First-principles data

When a neutral Al vacancy (site 3 of 4) in Ga2Al4As3Sb3 [Pm] (24-atom cell, from the pure elements) is calculated with GGA-PBEsol (remark: doubtful), the formation energy is 1.81 eV.